{"formula": "In-Ga-Zn oxide (amorphous, 5:1:3 metal atomic ratio)", "case": "O atom (bonded to 4 In at 2.12 to 2.29 Å), defect-free, quenched sample 4", "xc": "r²SCAN", "remark": "such values missed their lab check; a learned potential made the glass", "¹⁷O quadrupole coupling C_Q (eQV_zz/h) [MHz]": 4.06, "ηQ": 0.28}
{"formula": "amorphous In-Ga-Zn oxide (In:Ga:Zn = 2:1:3)", "case": "O atom (bonded to 2 In and 1 Ga; 3.87 Å from the defect) at interstitial H (charge +1; as a hydroxyl; nearest metals Zn at 2.3 Å, Zn at 2.3 Å, Zn at 2.7 Å, Zn at 2.7 Å and Ga at 2.8 Å)", "xc": "LAK on r2SCAN geometries", "remark": "such values missed their lab check; a learned potential made the glass", "¹⁷O quadrupole coupling C_Q (eQV_zz/h) [MHz]": 5.22}
{"formula": "In-Ga-Zn oxide (amorphous, 2:1:2 metal atomic ratio)", "case": "O atom (bonded to 2 In and 1 Zn; 3.91 Å from the defect) at interstitial H (charge +1; as a hydroxyl; nearest metals In at 2.5 Å, Zn at 2.7 Å, In at 2.8 Å, Ga at 2.9 Å and In at 3.1 Å)", "xc": "LAK on r2SCAN geometries", "remark": "such values missed their lab check; a learned potential made the glass", "¹⁷O quadrupole coupling C_Q (eQV_zz/h) [MHz]": 2.97}
{"formula": "In-Ga-Zn oxide (amorphous, 1:1:2 metal atomic ratio)", "case": "O atom (bonded to 3 In and 1 Zn at 2.12 to 2.21 Å), defect-free, quenched sample 6", "xc": "HSE06 on r2SCAN geometries", "remark": "such values missed their lab check; a learned potential made the glass", "¹⁷O quadrupole coupling C_Q (eQV_zz/h) [MHz]": 2.82}
{"formula": "amorphous InGaZnO4 (cooled at 3 K/ps)", "case": "O atom (bonded to 3 In and 1 Zn at 2.03 to 2.20 Å), defect-free, quenched sample 2", "xc": "r²SCAN", "remark": "such values missed their lab check; a learned potential made the glass", "¹⁷O quadrupole coupling C_Q (eQV_zz/h) [MHz]": -2.36, "ηQ": 0.51}
{"formula": "amorphous form of In2O3", "case": "O atom (bonded to 4 In; 3.57 Å from the defect) at an O vacancy (charge +2; the missing O was bonded to 4 In; nearest metals In at 2.1 Å, In at 2.2 Å, In at 2.9 Å, In at 3.0 Å and In at 3.9 Å)", "xc": "LAK on r2SCAN geometries", "remark": "such values missed their lab check; a learned potential made the glass", "¹⁷O quadrupole coupling C_Q (eQV_zz/h) [MHz]": 2.74}
{"formula": "amorphous In-Ga-Zn oxide (In:Ga:Zn = 1:3:2)", "case": "O atom (bonded to 2 Ga and 1 Zn; 2.88 Å from the defect) at an O vacancy holding one H (charge -1; as H on metal; the missing O was bonded to 2 In and 1 Ga; nearest metals Ga at 1.8 Å, In at 1.8 Å, In at 2.0 Å, Ga at 3.2 Å and Ga at 3.2 Å)", "xc": "r²SCAN", "remark": "such values missed their lab check; a learned potential made the glass; it may ionize in a larger cell; metals trap two of the electrons, and in HSE06 such forms are almost never as stable as charge +1", "¹⁷O quadrupole coupling C_Q (eQV_zz/h) [MHz]": -4.38, "ηQ": 0.58}
{"formula": "amorphous oxide of In and Ga in the atomic ratio 3:1", "case": "O atom (bonded to 2 In and 1 Ga; 3.73 Å from the defect) at interstitial H (charge -1; as H on metal; nearest metals In at 1.8 Å, In at 1.9 Å, Ga at 2.8 Å, Ga at 3.0 Å and Ga at 3.7 Å)", "xc": "LAK on r2SCAN geometries", "remark": "such values missed their lab check; a learned potential made the glass; usually not the lowest form at this charge", "¹⁷O quadrupole coupling C_Q (eQV_zz/h) [MHz]": 5.40}
{"formula": "In-Ga-Zn oxide (amorphous, 2:2:1 metal atomic ratio)", "case": "O atom (bonded to 1 In, 2 Ga and 1 Zn at 1.85 to 2.33 Å), defect-free, quenched sample 1", "xc": "r²SCAN", "remark": "such values missed their lab check; a learned potential made the glass", "¹⁷O quadrupole coupling C_Q (eQV_zz/h) [MHz]": 3.82, "ηQ": 0.54}
{"formula": "In-Ga-Zn oxide (amorphous, 3:1:1 metal atomic ratio)", "case": "O atom (bonded to 3 In; 3.59 Å from the defect) at an O vacancy (charge 0; the missing O was bonded to 1 In and 2 Ga; nearest metals Ga at 1.6 Å, In at 1.7 Å, Ga at 2.4 Å, Zn at 2.6 Å and In at 3.4 Å)", "xc": "r²SCAN", "remark": "such values missed their lab check; a learned potential made the glass", "¹⁷O quadrupole coupling C_Q (eQV_zz/h) [MHz]": 3.16, "ηQ": 0.05}
{"formula": "In-Ga-Zn oxide (amorphous, 4:1:1 metal atomic ratio)", "case": "O atom (bonded to 3 In at 2.06 to 2.13 Å), defect-free, quenched sample 1", "xc": "r²SCAN", "remark": "such values missed their lab check; a learned potential made the glass", "¹⁷O quadrupole coupling C_Q (eQV_zz/h) [MHz]": 4.07, "ηQ": 0.18}
{"formula": "In-Ga-Zn oxide (amorphous, 1:3:6 metal atomic ratio)", "case": "O atom (of a hydroxyl; neighbours Zn at 1.94 Å (which has 3 O), Zn at 2.01 Å (4 O), Zn at 2.15 Å (4 O); H at 0.994 Å; 0.99 Å from the defect) at interstitial H (charge +1; as a hydroxyl; nearest metals Zn at 2.4 Å, Zn at 2.5 Å, Zn at 2.5 Å, Zn at 2.6 Å and Ga at 2.8 Å)", "xc": "HSE06 on r2SCAN geometries", "remark": "such values missed their lab check; a learned potential made the glass", "¹⁷O quadrupole coupling C_Q (eQV_zz/h) [MHz]": -4.57, "ηQ": 0.81}